First-principles data

We ran DD-PBE0 on HSE06 geometries on the (Mg_In + V_In) complex in cubic In2O3 (charge 0, spin 1, on the In site with 6 O at a mean 2.18 Å and the In site with 6 O at a mean 2.19 Å, about C1 symmetry, nucleus: In with 5 O at 2.09 to 2.16 Å, 2.97 Å from the atom with the most spin) (remark: the isotropic part lacks core polarization) and found that its ¹¹⁵In isotropic hyperfine constant is -8.95 MHz and its anisotropic ¹¹⁵In hyperfine interaction constant b (A∥ = a + 2b) is 0.73 MHz.